{"formula": "Te", "sg": "C2/m", "xc": "LDA", "electronic density of states near the Fermi level (within about 0.4 eV) [states/eV per atom]": 0.521}
{"formula": "MnCoSi", "sg": "Pnma", "xc": "LDA", "remark": "doubtful", "electronic density of states near the Fermi level (within about 0.4 eV) [states/eV per atom]": 1.016}
{"formula": "Ta6NbC7", "sg": "Immm", "xc": "r2SCAN", "electronic density of states near the Fermi level (within about 0.4 eV) [states/eV per atom]": 0.307}
{"formula": "MoWO5", "sg": "Cmcm", "xc": "PBEsol", "electronic density of states near the Fermi level (within about 0.4 eV) [states/eV per atom]": 0.389, "total energy with respect to the I4mm-ordered phase [meV atom⁻¹]": -3.022}
{"formula": "IrPtCo2Cu2", "sg": "P3m1", "case": "[0001] axis strained uniaxially by +1.5%", "xc": "LDA", "electronic density of states near the Fermi level (within about 0.4 eV) [states/eV per atom]": 1.046, "spin polarization P close to the Fermi level [%]": -42.66, "max. atomic spin moment ms [μB]": 1.696}
{"formula": "ordered Si0.5Ge0.25Sn0.25", "sg": "Cm", "xc": "PBE", "electronic density of states near the Fermi level (within about 0.4 eV) [states/eV per atom]": 0.113}
{"formula": "TiMn4Al8", "sg": "I4/mmm", "case": "+2.25% shear strain between [110] and [001]", "xc": "LDA", "electronic density of states near the Fermi level (within about 0.4 eV) [states/eV per atom]": 0.758}
{"formula": "MnFe2PdNi8", "sg": "Pmmm", "xc": "LDA", "remark": "doubtful", "electronic density of states near the Fermi level (within about 0.4 eV) [states/eV per atom]": 0.985}